First-principles data

Compound; Space group; System; Theory; Calculated lowest direct band-gap energy E_dir [eV]
Al6As5Sb; P3m1, No. 156; +1% biaxial strain in the (0001) plane; HSE06@PBE; 1.290